Mo growth on Mo(111) by thermal ALD, half-cycle A: Mo(CO)6, half-cycle B: NH3, doses: 10 Pa for 2 s then 100 Pa for 10 s, with 5 s purges; a mean-field microkinetic model on r²SCAN+rVV10//rev-vdW-DF2 (worse than guessing on published processes) (remark: this model missed its lab check; the model has no sink for the precursor's carbon, so any that stays limits growth; saturation is unsure, as dense layers rebuild the surface; unlimited, CVD-like growth from an endless supply of gas, with solid C favoured; the precursor alone deposits more if its residues can form a compound); net Mo GPC at 300 °C 3400 atoms/nm²; net Mo GPC at 400 °C 5200 atoms/nm²
MoF6→Si2Cl6→H2 thermal ALD of MoSi2 on Mo/Si-terminated tetragonal MoSi2 (110), doses: 10 Pa for 2 s then 100 Pa for 10 s then 100 Pa for 10 s, with 5 s purges; a mean-field microkinetic model on RPBE//rev-vdW-DF2 (worse than guessing on published processes) (remark: this model missed its lab check; some by-products' volatility is assumed; saturation is unsure, as dense layers rebuild the surface; etching; that may be false, as this functional puts deposition too far uphill; the amount may depend on the film's assumed reach; etching may be this functional's error); net Mo GPC at 400 °C -2.2 atoms/nm²; net Si GPC at 400 °C -4.5 atoms/nm²